DFT results

With HSE06 hybrid DFT, we obtain for Ge2Au2Te5 [#164] (on the lattice of Ge2V2Te5) a calculated band gap of 0.00 eV. Calculations on TaSiC2 [#156] (-1.2% uniaxial strain along [0001]) with SevenNet-l3i5 (machine-learned potential) yield a strain energy of 1.334 meV atom⁻¹ and a uniaxial stress (+ tensile, − compressive) of -2.889 GPa. With r2SCAN meta-GGA, we obtain for 8H-ZnS [P63mc] (-1% uniaxial strain along [0001]) an average transverse strain of 0.226 %. Calculations on PbS2O5 [P21/c] with PBE+rVV10L (remark: doubtful) yield an electron effective mass of 1.74 m_0. Calculations on Rh2O3 [R-3c] (+2% biaxial strain in the (0001) plane) with GGA-PBEsol yield an electron effective mass of 2.09 m_0. Calculations on In3Al3P2As4 [#8] (+1.6% biaxial strain in the (010) plane) with GGA-PBEsol yield a calculated lowest direct bandgap of 0.599 eV. With MACE-MPA-0 (machine-learned potential), we obtain for Ru2Au2CdGe [#187] a lowest optical phonon frequency at Γ (imaginary shown as negative) of -84.62 cm^-1. With LAK, we obtain for Cr3TiSi4 [R3] a DOS near E_F (about ±0.2 eV) of 0.480 states/eV per atom. With SevenNet-l3i5 (machine-learned potential), we obtain for GeSi4 [#12] (+3% uniaxial strain along [010]) a strain energy of 6.885 meV atom⁻¹ and a uniaxial stress (+ tensile, − compressive) of 3.483 GPa. Calculations on RuFe2Pd [#123] (-0.8% uniaxial strain along [100]) with GGA-PBEsol (remark: doubtful) yield a mean atomic volume of 12.9 Å3/atom. With SevenNet-l3i5 (machine-learned potential), we obtain for TiSn3S8 [R-3m] (-1% uniaxial strain along [1-100]) a strain energy of 0.383 meV atom⁻¹ and a uniaxial stress (+ tensile, − compressive) of -0.524 GPa. Calculations on Sn2GeSi [#6] (+1.2% shear strain between [010] and [100]) with SevenNet-0 (machine-learned potential) yield a strain energy of 0.194 meV atom⁻¹ and a shear stress component of 0.180 GPa. Calculations on CsAgF3 perovskite [#140] (+2.25% uniaxial strain along [110]) with GGA-PBE yield a calculated band gap of 0.00 eV. With GGA-PBEsol, we obtain for a sheet of GaSe (+1.2% biaxial strain in its plane) a CBM depth below vacuum of 3.99 eV. Calculations on zirconium trisulphide [#11] (+2% biaxial strain in the (001) plane, other dimensions held) with r2SCAN+D3(BJ) yield a strain energy of 7.848 meV atom⁻¹ and an average in-plane normal stress (+ tensile, − compressive) of 2.897 GPa. With MACE-MPA-0 (machine-learned potential), we obtain for cadmium(II) carbonate [#167] (on the lattice of MgCO3) a lowest optical phonon frequency at Γ (imaginary shown as negative) of -97.52 cm^-1. With PET-MAD-S 1.6+D3(BJ) (machine-learned potential), we obtain for Al4P3Sb [#160] (-2% uniaxial strain along [0001]) a mean atomic volume of 22.0 Å3/atom. Calculations on SnSiC2 [P3m1] (-3% uniaxial strain along [0001], other dimensions held) with r2SCAN meta-GGA yield a calculated lowest direct bandgap of 2.385 eV. Calculations on CsCNS [Pnma] with r2SCAN meta-GGA yield a hole effective mass m_h* harmonically averaged over directions of 4.005 m_0. With PBE0@PBE, we obtain for NaLiTaNbO6 [#146] a calculated band gap of 5.84 eV. Calculations on CrNbS2O10 [#75] (+3% uniaxial strain along [100]) with GGA-PBE yield a magnetic moment per atom of 0.19 μB/atom. Calculations on Pd3Nb2Se8 [#55] (-3.6% uniaxial strain along [100], other dimensions held) with GGA-PBEsol yield an electron effective mass of 0.51 m_0. Calculations on HoAs [Fm-3m] (-3% biaxial strain in the (110) plane) with GGA-PBE (remark: not the ground state; doubtful) yield a DOS near E_F (about ±0.2 eV) of 8.389 states/eV per atom and a spin polarization near the Fermi level of -97.24 %. Calculations on CaSnPb2 [#123] with LAK yield a calculated band gap of 0.00 eV.